Computed values

Within HSE06@PBE, a freestanding sheet of Ge₄NF₄Cl is found to have a calculated smallest direct gap of 4.350 eV.

Within HSE06@PBE, rhombohedral Ga₂InAlS₆ (R3) is found to have a calculated smallest direct gap of 2.071 eV.

monoclinic ZrY₂O₅ (C2/c) (under biaxial strain of +1.5% in the (001) plane) was studied in PBE, where its calculated smallest direct gap equals 4.246 eV.

Within PBEsol, monoclinic GeSi₂O₆ (C2) (-1.2% [001] uniaxial strain) is found to have a calculated smallest direct gap of 4.854 eV.

Within rev-vdW-DF2, hexagonal MoWTe₄ (P6̄m2) (ε_biax = +1.5% in the (0001) plane, all other strains zero) is found to have a calculated smallest direct gap of 0.814 eV.

Cu4CdMgSn2S8 (P-42m) was studied in PBEsol (remark: doubtful: the gap is so narrow that the bands may be crossed or inverted), where its calculated smallest direct gap equals 0.118 eV.

Within WC, InScN2 (P3m1) is found to have a calculated smallest direct gap of 1.355 eV.

tetragonal TaSbO₅ (I4mm) was studied in GLLB-SC, where its calculated smallest direct gap equals 4.448 eV.

Within GW (G₀W₀@PBE), hexagonal GaInS₂ (P6̄m2) is found to have a calculated smallest direct gap of 1.885 eV.

tetragonal ZrHfSiGeO₈ (I4̄m2) (under biaxial strain of +3.6% in the (001) plane) was studied in HSE06@PBE, where its calculated smallest direct gap equals 6.384 eV.

Within PBE0@PBE, monoclinic Al₄GaP₅ (Cm) is found to have a calculated smallest direct gap of 3.461 eV.

Within rSCAN, rhombohedral Ge₃Sn₃N₈ (R3̄m) is found to have a calculated smallest direct gap of 0.924 eV.